Computed values

PW6B95-D3(BJ)//ωB97X-D3(BJ) run on gas-phase abstraction Cu(P(CH3)3)Cp + CH3 → Cu(P(CH2)(CH3)2)Cp + CH4 (remark: the same calculation in ωB97M-V missed its lab check on transition metals' reaction enthalpies) finished: enthalpy of reaction at 298 K = -25.8 kJ mol⁻¹
r2SCAN+rVV10 run on single Mn adatom on free-standing pristine monolayer 1H-WSe2 under 4% biaxial tensile strain, adsorption site, 81-atom periodic sheet (remark: the spin state depends on the k-mesh) finished: E_HOMO vs. vacuum level on the side with the atom = -4.26 eV, lowest unoccupied level relative to vacuum on the atom side = -4.16 eV
hybrid DFT (HSE06) run on rutile O2Ti (P42/mnm), Mn_Ti, charge -1, spin 2, about D2h symmetry, nucleus: Mn with 6 O at 1.94 to 2.09 Å, part of the defect and with the most spin finished: Voronoi spin population of the atom = 3.740 electrons, site-projected net spin of s character (PAW sphere) = 0.022 electrons, local p-channel spin population (PAW-sphere projection) = 0.027 electrons, d-projected spin magnetization within the atom's PAW sphere = 3.687 electrons
DFT (r2SCAN) run on ordered Hf0.5Zr0.5O2 (P21), Se_O, chemically ordered alloy, host site 2a with 2 Zr/1 Hf/1 O coordination, d_avg = 2.21 Å finished: shortest Se–O separation, defect charge +4 = 1.81 Å, off-center displacement of Se (charge state +4) = 1.25 Å, shortest Se–O separation, defect charge +2 = 1.90 Å, off-center displacement of Se (charge state +2) = 0.17 Å, shortest Se–Zr separation, defect charge 0 = 2.42 Å, off-center displacement of Se (charge state 0) = 0.45 Å
hybrid DFT (HSE06) run on monoclinic HfO2 (P21/c), Pd on Hf's site, charge -3, spin 1/2, about C1 symmetry, nucleus: Hf with 7 O at 1.95 to 2.29 Å, 3.67 Å from the atom with the most spin finished: Voronoi spin population of the atom = 0.007 electrons, d-projected spin magnetization within the atom's PAW sphere = 0.006 electrons
r2SCAN+rVV10 run on carbon-doped polar orthorhombic HfO2 (space group Pca2_1), C on 3.12% of anion sites, compensating V_O on 3.12% of O sites, mechanically free, Hf32C2O60 cell, monodomain, long axis as 1, polarization as 3, sign of P taken from the fluorite reference finished: electronic (clamped-ion) part of the piezoelectric coefficient e33 = 0.59 C m⁻², internal-strain contribution to the piezoelectric constant e33 = -1.87 C m⁻², elastic constant C33 without internal-strain relaxation = 447 GPa
rev-vdW-DF2 run on bare (010)-oriented β-Ga2O3 surface, band of the skeletal bend at N bonded to two C and two Ga (mixed with the Ga-N stretch of N bonded to two C and two Ga; skeletal bend at Ga bonded to N and three O; one mode per cell) at the reacting site after the step SiMe3(NMe2) → SiMe3* + NMe2*, 1.4 nm² surface cell (remark: not checked against measurements; the product may have lower forms) finished: integrated IR absorption intensity per cell, polarised along the surface normal = 15 km/mol
ωB97X-D3(BJ) run on gas-phase protonolysis TS for WO(CH3O)2Cl2 + CH3OH → WO(CH3O)3Cl + HCl, along the singlet reaction coordinate finished: interatomic distance R(W-Cl) of the cleaving bond = 3.00 Å, Mayer bond order of the scissile tungsten–chlorine bond = 0.31, interatomic distance R(H-O) of the cleaving bond = 1.36 Å, Mayer bond order of the scissile hydrogen–oxygen bond = 0.26, bond-forming W···O distance = 2.00 Å, Mayer bond order of the incipient W···O bond = 0.73
r2SCAN on r2SCAN+rVV10 geometries run on clean NiSi(010) surface (indexed in Pnma with b as the shortest axis), Pt atom (in C2H6Pt; bonded to 2 C, and to 2 Si and 2 Ni of the surface) of reacted Pt(MeCp)Me3 (split into C2H6Pt (on Ni and Si), C6H7 (on Ni and Si) and CH3 (on Si)), θ = 0.89 nm⁻² (remark: the thin slab distorts; the surface is metastable, as it has a lower form; other products may be lower) finished: Q_Bader of Pt (ground state) = -0.64 e, QTAIM charge of Pt in the presence of the core hole, including the hole's charge = -0.52 e, gain in QTAIM electron population of the adsorbate due to the core hole (exaggerates the charge transfer) = 0.86
optB86b-vdW run on an antiparallel bilayer of CaI2 in AbC CbA stacking, sites lettered from the bottom, anions in capitals (remark: not checked against measurements; sensitive to the choice of valence shells) finished: E − E(AbC AcB) = 77.12 meV per unit cell, vertical distance between the nearest atomic planes of adjacent layers = 4.143 Å
DFT (r2SCAN) run on amorphous InGaO_x (In/Ga = 2/1), O atom (neighbours In at 2.08 Å (which has 5 O), In at 2.09 Å (5 O), In at 2.24 Å (6 O); 2.63 Å from the defect) at an O vacancy (charge +2; the missing O was bonded to 2 In and 1 Ga; nearest metals Ga at 2.1 Å, In at 2.3 Å, In at 2.4 Å, In at 3.4 Å and In at 3.6 Å) (remark: not checked against measurements; a learned potential made the glass; without the cell's charged background, about 0.2 eV higher per unit of positive charge; with the core hole its sign may differ) finished: initial-state O 1s binding energy relative to the average for oxygen in the defect-free film = -0.03 eV, initial-state O 1s core-level shift (CLS) from the same atom's binding energy in the pristine structure = -0.62 eV
CCSD(T)//ωB97X-D3(BJ) run on gas-phase protolysis MgCp2 + N2H4 → Mg(NH2NH)Cp + CpH finished: enthalpy of reaction at 298 K = 85.2 kJ mol⁻¹